First-principles data

formula; symmetry; system; theory; remark; result
cyclo[CH(SiCl)CHCHCHCH]* → cyclo[CH(Si)CHCHCHCH]* + Cl* on δ-Ni₂Si(100) with Ni termination, lattice axes ordered b < a < c; -; -; rev-vdW-DF2; "this method missed its lab check; no saddle, as the path falls straight to the products"; E_a along the proposed path (from the adsorbed reactant) 0.00 eV
hydroxylated β-Ga2O3(010), with 5.8 terminal OH and 5.8 bridging OH per nm²; -; "surface Ga atom (bonded to 5 O, and to N of the adsorbate; 1.7 Å below the adsorbate-free surface's top heavy atom) beside the adsorbed product of the step O-H* + Hf(NMe2)4 → O-Hf(NMe2)3* + HNMe2, coverage 0.73 per nm²"; r2SCAN ΔSCF on r2SCAN+rVV10 geometries; "its lab check passed, but had no case like this; the product may have lower forms"; "ΔE_B(Ga 2p3/2) relative to the substrate line -0.42 eV; initial-state part of BE(Ga 2p3/2) − BE(substrate Ga 2p3/2) -0.29 eV; final-state relaxation term in BE(Ga 2p3/2) − BE(substrate Ga 2p3/2) -0.13 eV"
the gas-phase dissociation ZrCl4(C2H4)⁺ (in loosely held pieces) → ZrCl4⁺ + C2H4; -; -; ωB97M-V//ωB97X-D3(BJ); "not checked against measurements; DFT may falsely share the charge between the ion's pieces"; dissociation energy at 0 K 1.76 eV
wurtzite aluminum nitride; P6₃mc, hexagonal; v_N-Hᵢ, charge +2, atom: Al with 3 N at 1.83 to 1.84 Å, 2.0 Å from the defect; r2SCAN meta-GGA; the H fills the vacancy; "Al Bader charge q (ground state) 2.36 e; change in Al Bader charge relative to the perfect crystal -0.04 e"